Calculated properties

At the DFT (r2SCAN) level, a neutral Ta vacancy (site 3 of 7) in Ta13Cr3 in Amm2 (32-atom cell, Ta-rich) shows an E_form of 3.35 eV.

According to SG4, Ti6CN in P-31c has an electronic DOS in a window of about ±0.4 eV centered on the Fermi energy of 0.952 states/eV per atom.

At the SevenNet-l3i5 (machine-learned potential) level, the (10-10) surface of Y6GaSn2 in P-62m (14.2 Å film) shows a surface energy per unit area of 0.73 J/m^2.

According to PET-OMat-S+D3(BJ) (machine-learned potential), a neutral vacancy on the Br sublattice (VBr) in Al2S2ClBr in Cm (36-atom cell, from the pure elements) has an E_form of 3.28 eV.

According to r²SCAN-L, a neutral vacancy on the Pd sublattice (VPd) (next to 4 Nb and 8 Pd) in Pd5Nb4 in I4/mmm (27-atom cell) has an electronic DOS in a window of about ±0.4 eV centered on the Fermi energy of 0.849 states/eV per atom.

At the DFT (PBEsol) level, Cu substituting for Cr in WCrMn4 in F-43m (1 in 4) shows a substitution energy of 0.56 eV.

According to HSE12s, Mg3Cd2Zn3Se8 in Pm has a calculated widest band gap in the vicinity of the Fermi level of 2.416 eV and a calculated energy of the lowest unoccupied state relative to the highest occupied state of 2.416 eV.

According to GAM, a neutral vacancy on the Ga sublattice (VGa) (site 3 of 3) in Al4Ga3InSe8 in P3m1 (48-atom cell, from the pure elements) (remark: doubtful: it includes the strain energy of another functional's geometry) has an E_form of 1.42 eV.